optB88-vdW on rev-vdW-DF2 geometries predicts that an ordered monolayer of the alcohol C12H26O (R-OH → RO* + H*, R = dodecyl, H* on a surface anion) on bare α-Al2O3(1-102) (2.74 molecules per nm², 2 per cell) (remark: not checked against measurements) has a reaction energy per molecule relative to the uncoated surface and gas-phase molecules (negative = favorable) of -3.07 eV.
HSE06 gives a C vacancy near the interface of SiO2 on the polar faces of 4H-SiC (3.1 Å into the 4H-SiC from interface 2, the C face, (000-1), of 4H-SiC against SiO2, at a site bonded to 4 Si) (remark: one site in one model; involves a charge that breaks a bond of the interface's own; this method missed its lab check) an Et − Ev (-1/-2), 4H-SiC of 2.77 eV and a depth of the -1/-2 charge transition level below the conduction band edge of 4H-SiC of 0.37 eV.
HSE06 predicts that Mn on Ti's site in tetragonal SrTiO3 (space group I4/mcm) (charge -2, spin 5/2, about Ci symmetry, nucleus: Mn with 6 O at 2.08 to 2.09 Å, part of the defect and with the most spin) (remark: some of the distortion may be the host's own) has a Voronoi spin population of the atom of 4.501 electrons, a s-orbital spin population in the atom's PAW sphere of 0.018 electrons, a p-projected spin magnetization within the atom's PAW sphere of 0.022 electrons and a d-projected spin magnetization within the atom's PAW sphere of 4.432 electrons.
r²SCAN gives a Zn atom (bonded to 5 O; 2.88 Å from the defect) at an O vacancy (charge 0; the missing O was bonded to 3 In; nearest metals In at 1.5 Å, In at 1.9 Å, In at 2.7 Å, In at 2.8 Å and Zn at 2.9 Å) in a-InZnO (In:Zn = 5:1) (remark: such values missed their lab check; a learned potential made the glass) a zinc-67 quadrupolar coupling C_Q of 17.4 MHz and a η (EFG) of 0.81.
PBEsol on r²SCAN geometries predicts that B on Nb's site in amorphous NbN (mean over sites) (remark: not checked against measurements; a learned potential made the glass; some hops differ from the host atom's; only 2 sites gave a value; sites were chosen for an easy hop of the host's atom) has a defect-pair binding energy with a neighbouring V_Nb (positive: attractive, negative: repulsive) of 0.11 eV and a relative activation energy for vacancy hopping vs Nb (barrier difference less binding) of -1.04 eV.
G0W0@ωB97X-D3(BJ)//ωB97X-D3(BJ) predicts that gaseous Mg(OH)(OMe) (name: hydroxo(methoxo)magnesium) has an ionisation energy of occupied level 1, counted from the highest, degenerate levels grouped of 10.0 eV.
r²SCAN gives N-on-O substitutional defect near the amorphous HfO2/amorphous In2O3 heterointerface (a-In2O3 side of interface 1, d = 0.6 Å) (remark: one site in one model; shallow levels aren't counted; includes a wider rearrangement of the stack; a more oxidized form may be more stable) a stable charge state across the a-In2O3 band gap of 5 e.
optB88-vdW//rev-vdW-DF2 predicts that the SiHOCH(CH3)2 adsorbate on the Si/Ti-terminated Ti5Si3(0001) facet (remark: the same calculation in rev-vdW-DF2 missed its lab check; the program warned about an electronic state) has a ΔE_form (ref. CH4(g), H2O(g), SiH4(g), H2(g)) of -0.64 eV.